Ti5Rh4Pt [P4/mmm, No. 123]
functional: r2SCAN+D3(BJ)
average DOS within approximately ±0.2 eV of the Fermi level: 1.072 states/eV per atom

MnAl6Si2(10-10) slab [P-62m, No. 189], 11.8 Å thick film
functional: r2SCAN meta-GGA
remark: doubtful
average DOS within approximately ±0.2 eV of the Fermi level: 0.323 states/eV per atom

Sn3Ge4C(11-20) slab [P3m1, No. 156], 8.1 Å thick film
functional: r2SCAN meta-GGA
average DOS within approximately ±0.2 eV of the Fermi level: 0.347 states/eV per atom

Ca2In2Bi3(001) slab [C2/m, No. 12], 10.5 Å thick film
functional: optB88-vdW
average DOS within approximately ±0.2 eV of the Fermi level: 0.423 states/eV per atom

Y4SiGeS2 [I-4m2], (100) surface, 14.1 Å film
functional: HSE06 hybrid DFT
average DOS within approximately ±0.2 eV of the Fermi level: 0.143 states/eV per atom

Heusler VRu2Ga(110) slab, 8.4 Å thick film
functional: r2SCAN+SOC
average DOS within approximately ±0.2 eV of the Fermi level: 0.609 states/eV per atom

Nb5Cu(110) slab [P4/mmm, No. 123], 9.3 Å thick film
functional: DFT (PBEsol)
average DOS within approximately ±0.2 eV of the Fermi level: 1.074 states/eV per atom

WRuB4 [P-6m2, No. 187]
functional: DFT (PBEsol)
average DOS within approximately ±0.2 eV of the Fermi level: 0.321 states/eV per atom
GH: 219.3 GPa
polycrystalline Young's modulus (Hill): 535.0 GPa
second-order elastic constant C11: 525.1 GPa
second-order elastic constant C12: 207.6 GPa
second-order elastic constant C13: 126.9 GPa

AgCu4(110) slab [I4/mmm, No. 139], 5.6 Å thick film
functional: HSE06 hybrid DFT
remark: doubtful
average DOS within approximately ±0.2 eV of the Fermi level: 0.257 states/eV per atom

iron indium sulfide [I-42m, No. 121]
functional: DFT (PBEsol)
average DOS within approximately ±0.2 eV of the Fermi level: 0.331 states/eV per atom
DOS spin polarization near EF: -99.93 %
GH: 17.78 GPa
polycrystalline Young's modulus (Hill): 45.09 GPa
second-order elastic constant C11: 45.41 GPa
second-order elastic constant C12: 26.71 GPa

Ag3Ga2(10-11) slab [R-3, No. 148], 12.0 Å thick film
functional: MS-PBEl
remark: doubtful
average DOS within approximately ±0.2 eV of the Fermi level: 0.297 states/eV per atom

Ga2SnBi2 [I4/mmm]
functional: PBEsol+D3
average DOS within approximately ±0.2 eV of the Fermi level: 0.441 states/eV per atom